Compound  Symmetry  System  Theory  Density of electronic states g(E) within roughly 0.2 eV on either side of the Fermi level [states/eV per atom]  Spin polarization around the Fermi energy [%]  Maximum site-projected spin moment [Bohr magnetons]  Elastic strain energy [meV/atom]  Average in-plane stress (σxx + σyy)/2 (tensile > 0) [GPa]
Ir₃Fe₃Cu₂  Cmmm  (001)-plane biaxial strain: -2.4%  DFT-PBEsol  0.933  3.77  2.538  16.25  -9.160